DFT results

GFN1-xTB (tight binding) run on GeW4Se10 (#164), same cell size and shape as HfW4Se10 finished: density of states within about 0.4 eV of the Fermi energy = 0.375 states/eV per atom
DFT (PBEsol) run on AuBiO2 (C2/m) finished: cell volume per atom = 17.7 Å^3/atom